First-principles data

Within LAK on r2SCAN geometries, an O atom (bonded to 3 In and 1 Zn at 2.05 to 2.15 Å) in amorphous InGaZnO4 of low density (5.53 g/cm³) (defect-free, quenched sample 6) (remark: such values missed their lab check; a learned potential made the glass) is found to have a ¹⁷O C_Q of -2.77 MHz.